At the r2SCAN+D4 level, AgBiF5 [C2/c] shows a volume of 17.5 Å³ per atom.

At the r2SCAN+rVV10 level, TlYTe2 [P-3m1] shows a volume of 34.7 Å³ per atom.